First-principles data

ordered Hg0.5Zn0.5Se(1 0 0) [Pna21, No. 33] (3.6 Å film) was studied in DFT-PBEsol, where its calculated band-gap energy equals 1.44 eV.
V4AgS8 [I-4m2] was studied in DFT-HSE06, where its calculated band-gap energy equals 0.00 eV.
Within r2SCAN+D3(BJ), a sheet of Ca2PbBr6 [C2/m] (2 layers) is found to have a calculated band-gap energy of 4.00 eV.
ordered Mg2.5Zn0.5Cu2 [P4/mmm, No. 123] was studied in DFT-HSE06, where its calculated band-gap energy equals 0.00 eV.
CuMoTi2(1 1 0) [Fm-3m, No. 225] (8.7 Å film) was studied in DFT-r2SCAN, where its calculated band-gap energy equals 0.00 eV.
ordered Ba0.2Sr0.8O(0 1 0) [C2/m, No. 12] (5.5 Å film) was studied in DFT-PBEsol, where its calculated band-gap energy equals 1.18 eV.
Al3Hf3Pd2 [P-62m, No. 189] was studied in DFT-HSE06, where its calculated band-gap energy equals 0.00 eV.
Within HSEsol, the (001) surface of Mg4In4Sn [I4/mmm] (8.8 Å film) is found to have a calculated band-gap energy of 0.00 eV.